| compound | case | theory | remark | solute-induced increase in specific grain boundary resistance [fΩ m²] | specific resistance (resistance × area) [fΩ m²] | average reflection probability R [%] | Landauer G/A [×10¹⁵ S/m²] |
|---|---|---|---|---|---|---|---|
| Σ19 (116)[1-10] symmetric tilt bicrystal of bcc Mo with P at the grain boundary | Mo-site substitution, solute areal density 3.27 nm⁻² | PBEsol + Landauer transport | the same calculation in r2SCAN missed its lab check on pure metals' clean boundaries; may not be converged | 0.138 | 0.958 | 55.0 | 0.5739 |
| Mn at a (10-13)[1-210] STGB in hcp Ru | Ru-site substitution, solute areal density 4.5 nm⁻² | PBEsol + Landauer transport | the same calculation in r2SCAN missed its lab check on pure metals' clean boundaries; the functionals differ widely on the added resistance; what a magnetic solute adds depends strongly on the functional; may not be converged | 0.074 | 0.394 | 40.8 | 1.036 |
| titanium impurity at the Σ5 (210)[001] symmetric tilt boundary in fcc copper | Cu-site substitution, solute areal density 7.0 nm⁻² | PBEsol + Landauer transport | the same calculation in r2SCAN missed its lab check on pure metals' clean boundaries; the solute changed the boundary's structure; may not be converged; the boundary changed form in its last relaxation | 0.6 | 0.739 | 46.1 | 0.6246 |